First-principles data

Q: What does HSE06+D3 give for HfRuI2Br4 (space group C2/m) (remark: doubtful: the cell and its end members may not have kept one structure)?
A: The excess enthalpy over a mechanical mixture of P-31m HfRuI<sub>6</sub> and P-31m HfRuBr<sub>6</sub> is 1.982 meV/atom.